Compound, Case, Method, Remark, Result
elementary step *Al(CH3)3 + *RhCl(CO)2 → *Al(CH3)3Cl + *Rh(CO)2 on the Rh(211) surface, -, rev-vdW-DF2, this method puts whole depositions too far uphill; a pose with a barely broken bond is lower, reaction energy for separately adsorbed reactants and products 0.76 eV
hydrogenated amorphous silicon carbon nitride (SiCN:H) with 39 at.% H (model composition Si36N22C28H54), "reaction Si-C + H2 → Si-H + H-C of one molecule with one Si-C bond, one representative site: d(Si–C) = 1.92 Å, attacked Si neighbors 2 N + 2 C, leaving C neighbors 4 Si, ∠Si–C–Si = 98°, 106°, 108° from this bond", r2SCAN+rVV10, this method missed its lab check on reaction energies; the glass is a bond-switching model, "ΔE_rxn (vs. free molecule + empty glass, negative = favourable) 1.22 eV"